Calculated properties

compound & system & method & remark & result \\
\hline
V_O with 2 La replacing 2 adjacent Hf near the a-HfO2/a-SiO2 interface & 1.2 Å from interface 1 on the amorphous HfO2 side & DFT-HSE06 & one site in one model; the glass itself may hold the carrier; this method missed its lab check & Fermi level above the amorphous HfO2 VBM at which charge states -1 and -2 have equal formation energy 5.51 eV \\
hydroxylated wurtzite ZnO(0001), with 5.6 bridging OH per nm² & surface Zn atom (bonded to 4 O; 1.2 Å below the adsorbate-free surface's top heavy atom; one of 5 alike) beside reacted SiHMe3 (split into C3H9Si (on O) and H (on Zn)), coverage 0.92 per nm² & r2SCAN ΔSCF on r2SCAN+rVV10 geometries & its lab check passed, but had no case like this; the slab has an unscreened polarization field; other products may be lower & final-state (screening) contribution to the Zn 2p3/2 binding energy shift from the substrate line 0.25 eV \\
an N dangling bond (backed by two Ga and one Al) with added F near the interface of Si3N4 on the polar faces of Al0.25Ga0.75N & 1.0 Å into the Al0.25Ga0.75N from interface 2, the N face, (000-1), of Al0.25Ga0.75N against Si3N4 & DFT-HSE06 & one site in one model; the defect moves or rebonds away from this site; the site was built around H, so may be tight; a lower structure may be missing; the passivant doesn't stay bonded at the defect; its depth differs with its charge; not checked against measurements & energy to release F into an interstitial site 6.0 Å into Al0.25Ga0.75N, Fermi level mid-gap in Al0.25Ga0.75N 2.17 eV; binding energy (bound if positive) versus interstitial F at a depth of 6.0 Å in Al0.25Ga0.75N, Fermi energy at the CBM of Al0.25Ga0.75N 2.17 eV \\
a-InGaZnO (In:Ga:Zn = 1:1:4) & Ga atom (bonded to 4 O; 3.83 Å from the defect) at an O vacancy with one H 4.2 Å away (charge -1; as H on metal; the missing O was bonded to 4 Zn; the metals nearest to the vacant site are Zn at 1.5 Å, Zn at 1.7 Å, In at 2.1 Å, Zn at 2.7 Å and Zn at 3.3 Å) & HSE06 on r2SCAN geometries & such values missed their lab check; a learned potential made the glass; it may ionize in a larger cell; metals trap two of the electrons, and in HSE06 such forms are almost never as stable as charge +1 & C_Q(⁷¹Ga) -14.9 MHz \\